Simulation summary

Q: What does PBE+D3(BJ) give for a two-dimensional crystal of lanthanum oxide iodide [P4/nmm] (number of layers: 2)?
A: The conduction-band effective mass is 0.59 m₀.